Computed values

crystal	system	theory	remark	ZPE correction to the coadsorption energy of the two reactant molecules before reaction [eV]
α-cristobalite SiO2(101) with 4.9 Q3 silanols per nm²	etch step (*O)2SiF2 + HCl(g) + H2O(g) → (*O)SiClF2 + *OH + H2O(g) (HCl breaking the Si-O back bond, with H2O as the proton's relay; once the site has reacted with 1 HF), surface unit cell of 1.63 nm²	r2SCAN+rVV10	a proton is already shared or passed in the adsorbed state	0.16